First-principles data

intermetallic Nb6Cr5Ni (space group Immm) (-2.4% uniaxial strain parallel to [001]) was studied in HSE06, where its volume equals 14 Å³ per atom.